{"formula": "InGaZnO₄ (indium gallium zinc oxide)", "sg": "P2/m, No. 10", "case": "Si–vacancy defect pair (Si_{Ga}–V_{Ga}), Ga and Zn ordered in rows, charge -1, spin 1/2, about C1 symmetry, nucleus: O with 2 Ga at 1.89 to 2.20 Å and 2 Zn at 1.98 to 1.99 Å, 2.55 Å from the atom with the most spin", "xc": "HSE06", "remark": "this charge is never the stable one", "isotropic ¹⁷O hyperfine coupling a [MHz]": -25.4, "axial ¹⁷O hyperfine coupling b (A∥ = a + 2b) [MHz]": -15.4, "net spin on the atom (in its Voronoi cell) [electrons]": 0.087, "net s spin on the atom (in its PAW sphere) [electrons]": 0.004, "net p spin on the atom (in its PAW sphere) [electrons]": 0.079}
{"formula": "adsorbed Ta cluster of size n = 2 on an isolated MoS₂ monolayer with a 1/16 fraction of S vacancies in its top S plane", "case": "lowest flat-lying form", "xc": "r2SCAN+rVV10", "remark": "the flat form isn't level", "shortest Ta-Ta distance within the cluster [Å]": 2.45, "shortest distance to a surface S atom [Å]": 2.41, "net Bader charge on the cluster [e]": 1.42, "net Hirshfeld spin moment on the cluster [μB]": 1.3, "adhesion energy against the free cluster frozen in this shape (positive if bound) [eV]": 7.94}
{"formula": "zinc blende Ga0.75Sc0.25N with compensating vacancies on 2.08% of the cation sites and compensating vacancies on 2.08% of the N sites", "case": "stress-free, one quasi-random Ga35Sc12N47 cell", "xc": "PBEsol", "remark": "not checked against measurements", "energy relative to the wurtzite phase [meV per formula unit]": 60.6}
{"formula": "amorphous indium gallium zinc oxide with an atomic ratio of In:Ga:Zn = 1:3:2", "case": "Ga atom (with a share of the trapped electrons; neighbours O at 1.85, 1.89 and 1.92 Å; nearest metal Ga at 2.51 Å; 1.54 Å from the defect) at an O vacancy (charge 0; the missing O was bonded to 1 In and 2 Ga; nearest metals Ga at 1.5 Å, Ga at 1.6 Å, In at 2.7 Å, Zn at 3.3 Å and In at 3.5 Å)", "xc": "r2SCAN", "remark": "not checked against measurements; a learned potential made the glass; with the core hole its sign may differ", "initial-state Ga 1s binding-energy shift (relative to its element's mean in the defect-free film) [eV]": 0.14, "initial-state Ga 1s binding-energy shift (relative to the same atom without the defect) [eV]": 0.12}
{"formula": "Ce-doped polar orthorhombic ZrO₂ (Pca2₁) with Ce on 6.25% of cation sites", "case": "(111) film at -2% biaxial strain, one quasi-random Zr30Ce2O64 cell, uniform polarization reversal with the polar and spacer layers swapping roles", "xc": "PBEsol", "remark": "not checked against measurements", "switching barrier [meV per formula unit]": 20.2, "energy of the reversed state relative to the start, with the dopants left in place [meV per formula unit]": 0.0, "spontaneous polarization (half the charge switched along c) [μC/cm²]": 54.0}
{"formula": "chlorine-terminated silicon (100) in the 2×1 reconstruction (one Cl at each end of every dimer)", "case": "one impact of a neutral 5 eV H atom, incident along the normal, on a line that passes 1.91 Å from Si 1.2 Å below the top and 0.14 Å from Si 2.5 Å below the top, slab at 0 K", "xc": "r2SCAN molecular dynamics", "remark": "not checked against measurements; one trajectory, not a mean", "number of the slab's bonds left broken": 0.00}
{"formula": "an O vacancy near the interface of monoclinic ZrO2(001) on amorphous SiO2", "case": "1.5 Å into the monoclinic ZrO2 from interface 1, at a site bonded to 3 Zr", "xc": "HISS", "remark": "one site in one model; includes a wider rearrangement of the stack; the same calculation in HSE06 missed its lab check", "effective correlation energy U (charge +1) [eV]": 0.48}
{"formula": "SiH₂(OSiH₃)–OSiH₃ in aqueous solution", "case": "before any attack on the bond shown by the dash", "xc": "ωB97M-V/SMD//B3LYP-D4", "Si-O Wiberg bond order (bond to the leaving group)": 0.73, "intrinsic atomic orbital charge on the central Si [e]": 1.41, "intrinsic atomic orbital charge on the leaving O [e]": -1.02, "HOMO energy [eV]": -10.707, "LUMO energy (may be a diffuse state) [eV]": 0.926}